Calculated properties

| Formula | System | Theory | Remark | IR intensity per cell from the dynamic dipole normal to the surface [km/mol] |
|---|---|---|---|---|
| (101)-oriented alpha-cristobalite SiO₂ with 4.9 Q3 Si-OH surface sites per nm² | band of the O-H stretch of weakly hydrogen-bonded OH bonded to Si (4 modes per cell), 1.6 nm² cell | rev-vdW-DF2 | not checked against measurements | 68 |
| otherwise H-covered Si(110) | band of the rock of GeH3 bonded to Si (mixed with the motion of the slab's own bonds; 2 modes per cell) at the reacting site after the step GeH4(g) → GeH3* + H* (at two bonded surface atoms (bare Si and bare Si)), 1.3 nm² cell | r²SCAN+rVV10 | not checked against measurements; this method's intensities are noisy on Si and Ge, and weak ones by twofold or more; the product may have lower forms | 1.5 |